A Cl atom (bonded to Ta; Cl-Ta 2.28 Å; one of 2 alike) of intact adsorbed TaCl5 on (2×2)-O_fcc/Ir(111) at θ_O = 0.25 (coverage 0.98 per nm²) was studied in RPBE ΔSCF on r2SCAN+rVV10 geometries (remark: its lab check passed, but had no case like this; at best metastable, as a reacted form is lower; a bond of the surface opens), where its core-level Cl 2p3/2 binding energy (from the Fermi level, calibrated to one measured line) equals 198.27 eV.
Within r2SCAN ΔSCF on r2SCAN+rVV10 geometries, a Cl atom (bonded to Al of the surface) of reacted SnCl4 (split into Cl3Sn (on Al and O) and Cl (on Al)) on clean α-Al2O3(0001) surface (coverage 0.73 per nm²) (remark: its lab check passed, but had no case like this; other products may be lower) is found to have a core-level Cl 2p3/2 binding energy (from the vacuum level of the adsorbate-free surface, calibrated to one measured line) of 202.98 eV.
Within PBEsol ΔSCF on r2SCAN+rVV10 geometries, a Cl atom (bonded to 3 Ru of the surface) of reacted MoOCl4 (split into Cl3MoO (on O and Ru) and Cl (on Ru)) on Ru(0001), with a quarter layer of O in hcp hollows (2×2) (coverage 0.99 per nm²) (remark: its lab check passed, but had no case like this; other products may be lower) is found to have a core-level Cl 2p3/2 binding energy (from the Fermi level, calibrated to one measured line) of 198.59 eV.
Within HSE06 ΔSCF on r2SCAN+rVV10 geometries, a Cl atom (in Cl3Hf; bonded to Hf; one of 3 alike) of the adsorbed product of the step N-H* + HfCl4 → N-HfCl3* + HCl on α-cristobalite SiO2(101) with a surface NH2 density of 4.9 nm⁻² (coverage 0.61 per nm²) (remark: its lab check passed, but had no case like this; one of several forms of this termination; the surface is metastable, as it has a lower form; the product may have lower forms) is found to have a core-level Cl 2p3/2 binding energy (from the vacuum level of the adsorbate-free surface, calibrated to one measured line) of 202.46 eV.
A Cl atom (bonded to Al; accepting an H bond from N) of intact adsorbed AlMe2Cl on silicon (100) surface (2×1) whose dimers each carry one hydrogen atom and one NH2 group, with all the groups on the same side of the row (coverage 0.85 per nm²) was studied in r2SCAN ΔSCF on r2SCAN+rVV10 geometries (remark: its lab check passed, but had no case like this), where its core-level Cl 2p3/2 binding energy (from the vacuum level of the adsorbate-free surface, calibrated to one measured line) equals 202.75 eV.